{"formula": "NiAs-type BiNi", "measured": "a = 4.07, c = 5.35 Å (NiAs type)", "xc": "r2SCAN", "lattice constant a [Å]": 4.1171, "lattice constant c [Å]": 5.2414}